Simulation summary

Q: What does B3LYP give for Sr15CaCu32O32 in P-4m2, no. 115?
A: The energy of formation is -1.6 eV per atom.

Task: estimate the r2SCAN+rVV10 result for Hf2GeTe2 in P-3c1, no. 165.
Answer: energy of formation -0.9 eV per atom

Q: What does r2SCAN+rVV10 give for CdSe2 in Pnnm?
A: The energy of formation is -0.4 eV per atom.

Task: estimate the r²SCAN result for AcRhGe3 in Pm-3n, no. 223.
Answer: energy of formation -0.6 eV per atom

Task: estimate the r²SCAN result for Mg6Zr2C in P-3m1.
Answer: energy of formation -0.2 eV per atom

Q: What does r2SCAN+rVV10 give for InGe15Te31I in P1 (no spin)?
A: The energy of formation is 0.0 eV per atom.

Q: What does r²SCAN give for Ta2CSe in P3m1, no. 156?
A: The energy of formation is -0.8 eV per atom.

Task: estimate the r²SCAN result for Ti9In3O2 in C2/m, no. 12.
Answer: energy of formation -1.0 eV per atom

Q: What does r²SCAN give for Co2Ni5Al in P4/mmm, no. 123?
A: The energy of formation is -0.2 eV per atom.

Task: estimate the r²SCAN result for TbPdGa in Pnma.
Answer: energy of formation -1.0 eV per atom

Task: estimate the r2SCANh result for Cu14In6Ga7IrO28 in P-3, no. 147.
Answer: energy of formation -1.3 eV per atom

Q: What does r²SCAN give for ScZr3Fe2Al6 in R3m, no. 160?
A: The energy of formation is -0.5 eV per atom.